ScAlN2(100) [wurtzite (11-20)] covered by SnS(100)
functional: r2SCAN+rVV10 with HSE06 band edges
valence band lineup (film measured from the substrate): 1.11 eV
conduction band lineup (film measured from the substrate): -1.87 eV

Bi(0001)/ZrSiO4(101) (zircon type) interface
functional: r2SCAN+rVV10 with HSE06 band edges
electron barrier height: 3.35 eV

TiSi2(001) (Fddd) on BaSiF6(11-20)
functional: r2SCAN+rVV10 with HSE06 band edges
remark: this method failed a lab check: a barrier's change between two metals on one substrate
electron barrier height: 3.14 eV
hole barrier height: 7.17 eV

PtPb4 on SiGe(110)
functional: r2SCAN meta-GGA
interfacial energy per unit area (γ_int): 0.65 J/m²

Cu(001) on ZnWO4(010) (wolframite structure)
functional: r2SCAN+rVV10 with HSE06 band edges
electron barrier height: 0.56 eV

Sn_Si at the MoSi2(110)/Si(001) interface, 1.12×10¹⁴ atoms/cm²
functional: HSE06 hybrid DFT
remark: an idealized interface; the same calculation in r2SCAN failed its lab check
segregation energy relative to bulk silicon: -0.42 eV
energy of segregation to the interface from within MoSi2: -1.84 eV
partitioning energy (bulk MoSi2 minus bulk Si): 1.41 eV
electron barrier change due to interface doping, ΦBn(doped) − ΦBn(clean): -0.02 eV

ZrN(100)/orthorhombic BaTiO3(100)
functional: r2SCAN+rVV10
remark: this method failed a lab check: work of separation
work of separation: 1.97 J/m²

Nb2GaC(0001)/KSmS2(0001)
functional: r2SCAN+rVV10
remark: this method failed a lab check: work of separation
work of separation: 0.30 J/m²

ZnSe(110) covered by AlInP2(100) [zincblende (110)]
functional: r2SCAN+rVV10 with HSE06 band edges
valence band lineup (film measured from the substrate): 0.39 eV
conduction band lineup (film measured from the substrate): 0.23 eV

interfacial hydrogen interstitial in the ZrB2(0001)/GaN(0001) contact, 2.85×10¹⁴ atoms/cm²
functional: HSE06 hybrid DFT
remark: a lone dopant may differ; an idealized interface; the same calculation in r2SCAN failed its lab check on Si and Ge
interfacial interstitial energy relative to the main interface site: 0.00 eV
energy of an interstitial in bulk ZrB2 relative to the main interface site: 1.88 eV

amorphous Ga0.8B0.2O1.09N0.27 on 4H-SiC
functional: r2SCAN with hybrid band edges
remark: a learned potential made the glass; this method failed a lab check: barrier for electrons
conduction band offset (barrier for electrons): -0.427 eV

Pt3Si(110)/La2SiO5(010)
functional: r2SCAN+rVV10
remark: this method failed a lab check: work of separation
work of separation: 1.30 J/m²